DFT results

## the reaction HCOOH* → HCOO* + H* on Ir(111) precovered with 2.9 CH2CHCH2 per nm², 1.03 nm² cell
harmonic transition-state theory on RPBE//rev-vdW-DF2 results
remark: the reactant is unbound in this method, so this means little
log10(k1/s⁻¹), forward step, T = 200 °C: 11.7
log10(k1/s⁻¹), forward step, T = 300 °C: 11.9
log10(k1/s⁻¹), forward step, T = 400 °C: 12.0

## As on Ga's site with added H near the interface of Al2O3 on cation-terminated In0.5Ga0.5As(001), 0.6 Å into the In0.5Ga0.5As from interface 1, the upper cation-terminated (001) face of In0.5Ga0.5As against Al2O3
HSE06 results
remark: one site in one model; the passivant doesn't stay bonded at the defect
total spin magnetic moment (q = +1): 0.00 μ_B

## the gas-phase ligand exchange Mo(CH3)2Cl2 + Al(CH3)3 → Mo(CH3)3Cl + Al(CH3)2Cl
ωB97X-D3(BJ) results
d(Mo-Cl) for the reacting bond of reactant 1: 2.25 Å
MBO of the reacting Mo–Cl bond in reactant 1: 1.04
Hirshfeld partial charge on the Mo atom of the first reactant: 0.64 e
length of the aluminum–carbon bond that reacts in the second reactant: 1.96 Å
Al-C Mayer BO (reacting bond, reactant 2): 1.05
Hirshfeld charge at the Al center of the second reactant: 0.59 e

## 4H-SiC in P63mc, vacancy of Si next to interstitial F, on the quasi-cubic site of Si, net spin 2 μB at charge -1 and 1 μB at charge -2
DD-r2SCAN results
remark: the spin is unsure
ε(-1/-2) − Ev: 2.64 eV
Ec − ε(-1/-2): 0.86 eV

## α-cristobalite SiO2(101) surface with 4.9 single silanol groups per nm², band of the O-H stretch of weakly hydrogen-bonded OH bonded to Si (the higher in wavenumber of 2 such; 2 modes per cell) at the reacting site before the step O-H* + Ru(EtCp)(dmpd) → O-Ru(dmpd)* + EtCpH (dmpd = 2,4-dimethylpentadienyl), 1.6 nm² surface cell
rev-vdW-DF2 results
remark: not checked against measurements
integrated IR absorption intensity per cell, polarised along the surface normal: 6.0 km/mol

## baddeleyite-type HfO2, vacancy–silicon complex (VO–SiHf), O site with Hf coordination number 3 and average bond distance 2.08 Å, supercell moment 1 μB for charge +1, 0 μB for charge 0, metastable atomic arrangement for charge +1
HSE06 results
remark: one charge is never the lowest (negative U); such values missed their lab check
ΔE_rel at q = +1, initial geometry q = 0: 1.48 eV
Huang–Rhys factor on the q = +1 potential energy surface, starting from the q = 0 structure: 47
energy of the effective phonon mode at charge +1, 1D configuration coordinate for the +1/0 transition: 27 meV
ΔE_rel at q = 0, initial geometry q = +1: 1.52 eV
Huang–Rhys factor on the q = 0 potential energy surface, starting from the q = +1 structure: 41
energy of the effective phonon mode at charge 0, 1D configuration coordinate for the +1/0 transition: 33 meV

## amorphous In-Ga-Zn oxide (In:Ga:Zn = 1:2:1), O atom (neighbours Ga at 1.89 Å (which has 4 O), Ga at 1.94 Å (5 O), Ga at 1.95 Å (4 O); 3.29 Å from the defect) at an O vacancy (charge +2; the missing O was bonded to 1 In and 2 Ga; nearest metals Ga at 2.1 Å, Ga at 2.3 Å, In at 3.2 Å, In at 3.4 Å and Ga at 3.5 Å), 1 eV broadening, energy scale calibrated to ZnO's measured peak
r2SCAN with a full core hole results
remark: such values missed their lab check; a learned potential made the glass; the structure isn't a minimum in HSE06; includes a lasting rearrangement of the glass
rising-edge energy at 0.25 Mb in the O K-edge absorption spectrum: 532.64 eV
centroid energy of the O K-edge absorption spectrum between 528 and 548 eV: 538.80 eV
photon energy hν of the single maximum in the O K-edge photoabsorption cross-section: 534.2 eV

## interstitial H near the interface of pseudomorphic Si on Si0.75Ge0.25(001), 4.1 Å into the Si0.75Ge0.25 from interface 1, bonded to 2 Si at charge +1, bonded to 1 Si at charge -1
HISS results
remark: one site in one model; the same calculation in HSE06 missed its lab check
effective correlation energy U_eff at charge state 0: -0.35 eV

## polar Pca2₁ HfO2 with cation-site fractions of 9.38% Y and 9.38% V, zero external stress, one Hf26Y3V3O64 SQS supercell, one domain, index 1 for the long axis and 3 for the polar axis, pointing along P relative to fluorite
HSE06 results
remark: not checked against measurements; the polar phase is strongly distorted
piezoelectric stress coefficient e33: -1.84 C/m²
piezoelectric stress coefficient e31: -3.39 C/m²
piezoelectric stress coefficient e32: -2.01 C/m²
piezoelectric stress coefficient e15: -1.01 C/m²
piezoelectric stress coefficient e24: 0.44 C/m²

## amorphous MgSiO3, reaction Si-O + H2 → Si-H + H-O of one molecule with one Si-O bond, at one 1.56 Å bond picked for a low transition state, with the attacked Si bonded to 4 O, and the leaving O to 1 Si and 1 Mg at an angle of 144° to the bond
rev-vdW-DF2 on r2SCAN+rVV10 geometries results
remark: the same calculation in r2SCAN+rVV10 missed its lab check on reaction energies; a learned potential made the glass; the search is unsure in glasses with a metal; the attacked bond doesn't fully break
reaction energy relative to the gas-phase molecule and the pristine glass (negative = exothermic): 1.20 eV

## amorphous In-Ga oxide (In:Ga = 1:2), O atom (of a hydroxyl; neighbours Ga at 1.87 Å (which has 4 O), Ga at 2.20 Å (5 O), Ga at 2.31 Å (5 O); H at 1.008 Å; 1.01 Å from the defect) at interstitial H (charge +1; as a hydroxyl; nearest metals Ga at 2.2 Å, Ga at 2.4 Å, Ga at 2.7 Å, Ga at 2.7 Å and Ga at 2.8 Å), 1 eV broadening, energy scale calibrated to ZnO's measured peak
r2SCAN with a full core hole results
remark: such values missed their lab check; a learned potential made the glass; includes a lasting rearrangement of the glass
rising-edge energy at 0.25 Mb in the O K-edge absorption spectrum: 534.05 eV
centroid energy of the O K-edge absorption spectrum between 528 and 548 eV: 539.63 eV
O K-edge NEXAFS peak position (1st of 2): 536.0 eV
O K-edge absorption peak energy (2nd of 2 peaks): 538.9 eV

## aqueous cleavage of the Si-O bond of Si(CH3)2-O in the ring Si(CH3)2O(SiH2O) (a cluster model of a low-k organosilicate) by acid hydrolysis with H3O⁺, 1 M etchant, 3 more waters treated explicitly, associative channel
ωB97M-V/C-PCM//B3LYP-D4 results
remark: this method missed its lab check; the change with temperature is unreliable; probably too high, as the hydronium must stay beside the bond
common logarithm of the transition-state theory (TST) rate per bond per second in 1 molar etchant at 80 °C: 3.7
common logarithm of the transition-state theory (TST) rate per bond per second in 1 molar etchant at 160 °C: 3.7

## amorphous In-Ga-Zn oxide (In:Ga:Zn = 3:2:1), O atom (bonded to 3 In and 1 Ga at 1.91 to 2.29 Å), defect-free, quenched sample 7
LAK on r2SCAN geometries results
remark: such values missed their lab check; a learned potential made the glass
¹⁷O quadrupolar coupling constant C_Q: 2.89 MHz

## Al in Fm-3m, #225, random distribution of Ag on the Al sublattice, concentration of 12.0 per 100 host sites
PBEsol results
typical spacing from one silver atom to the closest other silver atom: 2.92 Å
typical separation of Ag from its nearest Al neighbour: 2.81 Å
typical spacing from one aluminum atom to the closest other aluminum atom: 2.82 Å

## amorphous Ga-Zn oxide (Ga:Zn = 5:1), O atom (neighbours Ga at 1.83 Å (which has 4 O), Ga at 1.93 Å (5 O), Ga at 1.94 Å (5 O)), defect-free, quenched sample 8, 1 eV broadening, energy scale calibrated to ZnO's measured peak
LAK with a full core hole on r2SCAN geometries results
remark: such values missed their lab check; a learned potential made the glass
rising-edge energy at 0.25 Mb in the O K-edge absorption spectrum: 532.68 eV
centroid energy of the O K-edge absorption spectrum between 528 and 548 eV: 539.22 eV
O K-edge NEXAFS peak position (1st of 2): 534.6 eV
O K-edge absorption peak energy (2nd of 2 peaks): 540.9 eV

## diamond (C), nitrogen–arsenic complex (NC–AsC), charge +1, spin 1/2, about Cs symmetry, nucleus: C with 3 C at 1.48 to 1.49 Å, with the most spin
DD-PBE0 on HSE06 geometries results
isotropic ¹³C hyperfine coupling constant: 156 MHz
axial component b of the carbon-13 hyperfine tensor (A∥ = a + 2b): 70.6 MHz
site spin magnetisation (Voronoi-cell integration): 0.589 electrons

## ZrC in Fm-3m, #225, fluorine interstitial (F_i), F on the C site with the host atom pushed off it, p(F2) = 1 bar, assuming no compound formation
r2SCAN results
remark: not checked against measurements; beyond the dilute limit, so only a formal value
base-10 logarithm of the solid solubility of fluorine at 100 °C in atoms per matrix atom: 9.0
base-10 logarithm of the solid solubility of fluorine at 400 °C in atoms per matrix atom: 3.7
base-10 logarithm of the solid solubility of fluorine at 800 °C in atoms per matrix atom: 1.3

## MFM capacitor at V = 0 (film: Pca21 Hf0.5Zr0.5O2 (001), both electrodes: IrO2 (100) with O termination), 8 cation planes thick, ordered alloy, rutile IrO2 strained to fit the film, abrupt single-domain model, polarization counted from cubic fluorite, with 1/2 N added for each outermost cation at its top interface, polarized away from the top interface, planes counted from the interface that the polarization points away from
r2SCAN+rVV10 results
remark: not checked against measurements; an electrode reconstructed
cation ⟨q_Bader⟩ in cation layer 1: 2.62 e
cation ⟨q_Bader⟩ in cation layer 2: 2.67 e
cation ⟨q_Bader⟩ in cation layer 3: 2.67 e
cation ⟨q_Bader⟩ in cation layer 4: 2.67 e
cation ⟨q_Bader⟩ in cation layer 5: 2.67 e
cation ⟨q_Bader⟩ in cation layer 6: 2.67 e

## Ge, vacancy–arsenic complex (VGe–AsGe), spin magnetic moments of 1 and 0 μB in charge states 0 and -1, respectively
HISS results
remark: the spin is unsure; a lower electronic state was found; from an extrapolated curve; such barriers missed their lab check, and real ones can be far lower
classical thermal barrier for hole capture from the 1D configuration-coordinate model, starting charge state -1: 0.09 eV

## sublimation 1/3 Na3(C7H18NSi)3(s) → NaC7H18NSi(g) (C7H18NSi has SMILES CC(C)(C)[N-][Si](C)(C)C), molecular crystal, sp. gr. P-1, Z_prim = 2, one ordered configuration of the disordered crystal
r2SCAN+rVV10//rev-vdW-DF2 results
remark: the same calculation in rev-vdW-DF2 missed its lab check on differences between like compounds
ΔE_sub (static, no vibrations): 169.3 kJ/mol
heat of sublimation at 298 K (approximated as static energy − 2RT): 164.3 kJ/mol

## amorphous mixed oxide of indium, gallium and zinc in the atomic proportions 1:4:1, Ga atom (bonded to 5 O; to 6 O without the defect; 2.34 Å from the defect) at an O vacancy (charge +2; the missing O was bonded to 3 Ga; nearest metals Ga at 1.6 Å, Ga at 2.3 Å, Ga at 3.0 Å, Ga at 3.2 Å and Ga at 3.3 Å)
r2SCAN results
remark: such values missed their lab check; a learned potential made the glass; includes a lasting rearrangement of the glass
⁷¹Ga C_Q: 7.0 MHz
EFG tensor asymmetry: 0.71

## bare GaAs (110) substrate, Xe atom (no bond to the surface) of reacted XeF2 (split into Xe (with no bond to the surface), F (on Ga) and F (on As)), coverage = 0.74/nm2
PBEsol ΔSCF on r2SCAN+rVV10 geometries results
remark: its lab check passed, but had no case like this; other products may be lower
Xe 3d5/2 binding energy (referenced to the vacuum level of the adsorbate-free surface, calibrated to one measured line): 675.09 eV

## one Zr adatom on free-standing monolayer h-BN with a four-atom hole (one N and its three neighbours) whose 6 rim atoms each carry one H, at the top of the penetration barrier
r2SCAN+rVV10 results
shortest Zr–B interatomic distance: 2.65 Å
sheet distortion energy (E_dist): 1.56 eV

## amorphous SiO2 on amorphous InGaZnO4, In atom (bonded to 4 O at 2.08 to 2.14 Å and 1 Cl at 2.57 Å; bonded to the added Cl; 0.6 Å into the amorphous InGaZnO4 from the interface) at an O vacancy with added Cl (charge +1; 1.5 Å into the amorphous InGaZnO4 from the interface) in a stack
HSE06 results
remark: one small model of the interface
ground-state IAO charge of In: 1.21 e

## hydrogen-passivated silicon (110) surface, reaction H* + H* → H2(g) (recombinative desorption) at two top atoms that face each other across a trough (Si-H and Si-H), 1.25 nm² supercell
transition-state theory on r2SCAN+rVV10 results
remark: this method missed its lab check on barriers
log10 of k in 1/s for the activated step at a temperature of 400 °C: -3.0
log10 of k in 1/s for the activated step at a temperature of 600 °C: 1.1
log10 of k in 1/s for the activated step at a temperature of 800 °C: 3.6
log10 of k in 1/s for the activated step at a temperature of 1000 °C: 5.4

## amorphous mixed oxide of indium, gallium and zinc in the atomic proportions 2:1:1, Zn atom (with a share of the trapped electrons; neighbours O at 1.93, 1.94 and 2.04 Å; nearest metal Zn at 2.83 Å; 1.55 Å from the defect) at an O vacancy (charge 0; the missing O was bonded to 3 In and 1 Zn; nearest metals Zn at 1.5 Å, In at 2.1 Å, In at 2.1 Å, In at 2.6 Å and In at 3.5 Å)
LAK on r2SCAN geometries results
remark: such values missed their lab check; a learned potential made the glass; it may ionize in a larger cell
⁶⁷Zn C_Q: -16.4 MHz
EFG tensor asymmetry: 0.70

## AlN, boron–boron complex (BAl–BAl), charge -1, spin 1/2, about C1 symmetry, nucleus: Al with 4 N at 1.88 to 1.93 Å, 2.47 Å from the atom with the most spin
PBEsol on HSE06 geometries results
remark: this charge is never the stable one
²⁷Al quadrupolar coupling constant: -2.02 MHz
site spin magnetisation (Voronoi-cell integration): 0.066 electrons

## gaseous Cu3(C11H24N3)2(NMe2) (C11H24N3 has SMILES CN(C)C(=NC(C)(C)C)[N-]C(C)(C)C), derived from the crystal (space group P21/c, 4 formula units per primitive cell)
rev-vdW-DF2 results
net dipole moment: 1.99 D
mean distance between bonded copper and nitrogen atoms: 1.888 Å
mean ligand-bridged Cu–Cu distance: 2.667 Å

## Bi3SbTe6 in R-3m, #166, oxygen replacing tellurium (OTe), ordered alloy, Wyckoff 6c, site coordination 3 Bi, d_avg = 3.07 Å, all Δμ = 0 vs. the pure elements
HSE06 results
remark: a lower state may be missing; not checked against measurements
ΔHf (EF = E_VBM + Eg/2): -0.41 eV
most stable charge state with the Fermi level at midgap: 0.00 e
formation energy in the 0 charge state with the Fermi level at the valence band maximum: -0.41 eV

## AuAl2 in Fm-3m, #225, yttrium replacing gold (YAu)
r2SCAN results
remark: not checked against measurements
Y impurity formation energy, referenced to bulk Y and bulk Au: 3.16 eV

## HNMe2 adsorbed on bare amorphous Al2O3, associative (non-dissociative) adsorption at 0.90 nm⁻²
rev-vdW-DF2//r2SCAN+rVV10 results
remark: not checked against measurements; one small patch, and a learned potential made the glass
adsorption energy (negative if bound): -1.76 eV

## Si3Ge (space group P-4m2) in which Te replaces 0.521% of the Si atoms (1.9×10²⁰ cm⁻³), chemically ordered alloy, neutral supercell dopants, site coordinated by 2 Si + 2 Ge, host r2SCAN lattice constants, mm2 site symmetry, SOC neglected
LAK on r2SCAN geometries results
remark: the same calculation in HSE06 missed its lab check; another form is close in energy, and other methods may prefer it
calculated ΔEg on doping (host-like band edges): -0.024 eV